Computed values

[HSE06 on r2SCAN geometries] amorphous phase of In-Ga-Zn-O with 2:1:3 cation stoichiometry, O atom (bonded to 1 In, 1 Ga and 1 Zn; to 1 In, 1 Ga and 2 Zn without the defect; 2.55 Å from the defect) at an O vacancy (charge 0; the missing O was bonded to 2 In, 1 Ga and 1 Zn; nearest metals In at 2.3 Å, In at 2.4 Å, Zn at 2.5 Å, Ga at 3.0 Å and Zn at 3.2 Å) (remark: such values missed their lab check; a learned potential made the glass): quadrupole coupling C_Q of ¹⁷O = 6.19 MHz
[HSE06 on r2SCAN geometries] amorphous phase of In-Ga-Zn-O with 3:1:2 cation stoichiometry, O atom (bonded to 2 In and 2 Zn; 3.23 Å from the defect) at interstitial H (charge +1; as a hydroxyl; nearest metals In at 2.4 Å, In at 2.4 Å, Ga at 2.4 Å, Zn at 2.6 Å and Zn at 3.2 Å) (remark: such values missed their lab check; a learned potential made the glass): quadrupole coupling C_Q of ¹⁷O = -2.23 MHz
[r²SCAN] amorphous Ga-Zn oxide (Ga:Zn = 2:1), O atom (bonded to 2 Ga and 1 Zn; 3.84 Å from the defect) at interstitial H (charge -1; as H on metal; nearest metals Ga at 1.5 Å, Ga at 2.5 Å, Ga at 2.8 Å, Ga at 3.0 Å and Ga at 3.1 Å) (remark: such values missed their lab check; a learned potential made the glass; usually not the lowest form at this charge): quadrupole coupling C_Q of ¹⁷O = 5.66 MHz, field-gradient asymmetry η = 0.40
[HSE06 on r2SCAN geometries] amorphous In-Ga-Zn oxide (In:Ga:Zn = 2:3:1), O atom (bonded to 1 In, 1 Ga and 1 Zn; 2.92 Å from the defect) at an O vacancy holding one H (charge -1; as H on metal; the missing O was bonded to 2 In, 1 Ga and 1 Zn; nearest metals In at 2.1 Å, Zn at 2.1 Å, Ga at 2.3 Å, In at 2.9 Å and Ga at 3.4 Å) (remark: such values missed their lab check; a learned potential made the glass; it may ionize in a larger cell; metals trap two of the electrons, and in HSE06 such forms are almost never as stable as charge +1): quadrupole coupling C_Q of ¹⁷O = 4.97 MHz
[LAK on r2SCAN geometries] a-InGaO (In:Ga = 1:2), O atom (neighbours Ga at 1.84 Å (which has 4 O), In at 2.10 Å (6 O), In at 2.16 Å (5 O); 2.51 Å from the defect) at interstitial H (charge -1; as H on metal; nearest metals In at 1.8 Å, In at 1.9 Å, Ga at 2.6 Å, Ga at 3.0 Å and Ga at 3.1 Å) (remark: such values missed their lab check; a learned potential made the glass; usually not the lowest form at this charge; includes a lasting rearrangement of the glass): quadrupole coupling C_Q of ¹⁷O = 4.75 MHz, field-gradient asymmetry η = 0.53
[r²SCAN] amorphous phase of In-Ga-Zn-O with 1:3:6 cation stoichiometry, O atom (bonded to 2 Ga and 1 Zn; 3.33 Å from the defect) at interstitial H (charge +1; as a hydroxyl; nearest metals Zn at 2.5 Å, Ga at 2.7 Å, In at 2.8 Å, Zn at 3.0 Å and Zn at 3.1 Å) (remark: such values missed their lab check; a learned potential made the glass): quadrupole coupling C_Q of ¹⁷O = 4.84 MHz, field-gradient asymmetry η = 0.62
[LAK on r2SCAN geometries] amorphous Ga-Zn oxide (Ga:Zn = 1:5), O atom (bonded to 1 Ga and 3 Zn at 1.84 to 2.15 Å), defect-free, quenched sample 4 (remark: such values missed their lab check; a learned potential made the glass): quadrupole coupling C_Q of ¹⁷O = -2.56 MHz
[r²SCAN] amorphous phase of In-Ga-Zn-O with 10:1:1 cation stoichiometry, O atom (bonded to 3 In and 1 Ga; 3.77 Å from the defect) at interstitial H (charge +1; as a hydroxyl; nearest metals Zn at 2.5 Å, In at 2.7 Å, In at 2.8 Å, In at 2.8 Å and In at 3.4 Å) (remark: such values missed their lab check; a learned potential made the glass): quadrupole coupling C_Q of ¹⁷O = 3.28 MHz, field-gradient asymmetry η = 0.45